Calculated properties

1. amorphous oxide of Ga and Zn in the atomic ratio 2:1, O atom (neighbours Ga at 1.86 Å (which has 4 O), Ga at 1.90 Å (5 O), Ga at 2.04 Å (5 O); 3.81 Å from the defect) at an O vacancy (charge 0; the missing O was bonded to 3 Ga; nearest metals Ga at 1.4 Å, Ga at 1.6 Å, Ga at 2.3 Å, Zn at 3.2 Å and Ga at 3.3 Å): LAK ΔSCF on r2SCAN geometries (remark: not checked against measurements; a learned potential made the glass) O 1s core-level binding energy shift relative to the O average in the defect-free film -0.09 eV
2. amorphous multicomponent oxide with In, Ga and Zn cations in a mole ratio of 5:1:3, O atom (neighbours Zn at 1.97 Å (which has 4 O), Zn at 2.03 Å (4 O), In at 2.14 Å (5 O), In at 2.19 Å (5 O)), quenched, defect-free, sample ID 3: LAK ΔSCF on r2SCAN geometries (remark: not checked against measurements; a learned potential made the glass) O 1s core-level binding energy shift relative to the O average in the defect-free film 0.08 eV
3. a-InGaZnO4 (low density, 5.53 g/cc), O atom (neighbours Ga at 1.83 Å (which has 4 O), In at 2.13 Å (5 O), In at 2.13 Å (5 O)), quenched, defect-free, sample ID 4: LAK ΔSCF on r2SCAN geometries (remark: not checked against measurements; a learned potential made the glass) O 1s core-level binding energy shift relative to the O average in the defect-free film -0.35 eV
4. amorphous multicomponent oxide with In, Ga and Zn cations in a mole ratio of 3:1:1, O atom (of a hydroxyl; neighbours In at 2.25 Å (which has 6 O), In at 2.37 Å (6 O); H at 0.968 Å; 0.97 Å from the defect) at interstitial H (charge -1; as a hydroxyl; nearest metals In at 2.7 Å, In at 2.7 Å, In at 3.0 Å, In at 3.3 Å and In at 3.5 Å): HSE06 ΔSCF on r2SCAN geometries (remark: a learned potential made the glass; it may ionize in a larger cell; metals trap two of the electrons, and in HSE06 such forms are almost never as stable as charge +1; without the cell's charged background, about 0.2 eV higher per unit of positive charge) O 1s core-level binding energy shift relative to the O average in the defect-free film 0.79 eV